Computed values

Crystal  Space group  System  Theory  Defect formation energy [eV]
ordered Si0.5Ge0.5  P3m1  neutral Ge-on-Si antisite defect (Ge_Si) (site 2 of 4), 32-atom cell, Ge-rich  PBEsol  0.08
MgGeCS  Pmm2  neutral S vacancy, 32-atom cell, from the pure elements  PBEsol  2.60
Ba3SrTa2O9 (barium strontium tantalum oxide)  P-3m1  neutral missing O atom (v_O) (6-fold site), 30-atom cell, from the pure elements  LDA  6.63
Ti3MoN2 (titanium molybdenum nitride)  Imm2  neutral Mo-on-Ti antisite defect (Mo_Ti) (site 3 of 3), under -3% of biaxial strain in the (001) plane ({001} on the underlying tetragonal axes), 30-atom cell, from the pure elements  r2SCAN  1.85